Calculations on As on Ga's site near the interface of Al2O3 on As-terminated In0.5Ga0.5As(001) (8.3 Å into the In0.5Ga0.5As from interface 1, the upper As-terminated (001) face of In0.5Ga0.5As against Al2O3) with HSE06 hybrid DFT (remark: one site in one model; shallow levels aren't counted) yield a thermodynamically stable charge state for E_F at the In₀.₅Ga₀.₅As valence band maximum of 2 e and a stable defect charge state at E_F = E_C of In₀.₅Ga₀.₅As of 0.00 e.